{"formula": "YMn2AlC", "sg": "Cmcm", "xc": "r2SCAN", "average atomic basin volume of yttrium from Bader analysis [Å³]": 14.8, "average atomic basin volume of manganese from Bader analysis [Å³]": 16.8, "average atomic basin volume of aluminum from Bader analysis [Å³]": 12.9, "average atomic basin volume of carbon from Bader analysis [Å³]": 15.4}
{"formula": "Pd2CuAg5", "sg": "Pbam", "xc": "r2SCAN", "average atomic basin volume of palladium from Bader analysis [Å³]": 17.1, "average atomic basin volume of copper from Bader analysis [Å³]": 12.7, "average atomic basin volume of silver from Bader analysis [Å³]": 16.1}
{"formula": "EuBi2", "sg": "I41/amd", "xc": "r²SCAN+rVV10", "average atomic basin volume of europium from Bader analysis [Å³]": 21.6, "average atomic basin volume of bismuth from Bader analysis [Å³]": 36.1}
{"formula": "V2NbC2", "sg": "R-3m", "xc": "r2SCAN", "average atomic basin volume of niobium from Bader analysis [Å³]": 10.8, "average atomic basin volume of vanadium from Bader analysis [Å³]": 11.4, "average atomic basin volume of carbon from Bader analysis [Å³]": 11.1}
{"formula": "Sr3CaI8", "sg": "R-3m", "xc": "r²SCAN+rVV10", "average atomic basin volume of strontium from Bader analysis [Å³]": 20.4, "average atomic basin volume of calcium from Bader analysis [Å³]": 14.8, "average atomic basin volume of iodine from Bader analysis [Å³]": 55.6}
{"formula": "Cu2Si", "sg": "I41/amd", "xc": "r2SCAN", "average atomic basin volume of copper from Bader analysis [Å³]": 11.1, "average atomic basin volume of silicon from Bader analysis [Å³]": 13.5}
{"formula": "In2MgCa", "sg": "Fm-3m", "xc": "r2SCAN", "average atomic basin volume of calcium from Bader analysis [Å³]": 14.7, "average atomic basin volume of magnesium from Bader analysis [Å³]": 8.7, "average atomic basin volume of indium from Bader analysis [Å³]": 38.7}
{"formula": "NbW3Mo8", "sg": "Cmmm", "xc": "r2SCAN", "average atomic basin volume of niobium from Bader analysis [Å³]": 14.2, "average atomic basin volume of tungsten from Bader analysis [Å³]": 16.5, "average atomic basin volume of molybdenum from Bader analysis [Å³]": 15.9}